Computed values

With r2SCAN meta-GGA, we obtain for monoclinic Sr<sub>10</sub>Pd (space group C2/m) a net magnetization of 0.04 μB/atom.
Calculations on orthorhombic V<sub>6</sub>MoCr (space group Cmmm) with r2SCAN meta-GGA yield a net magnetization of 0.00 μB/atom.
Calculations on MnGaAm2O6 (space group P21/c) with r²SCAN+U yield a net magnetization of 0.80 μB/atom.
Calculations on orthorhombic Zr<sub>11</sub>Co<sub>4</sub>Al<sub>9</sub> (space group Cmmm) with r2SCAN meta-GGA yield a net magnetization of 0.00 μB/atom.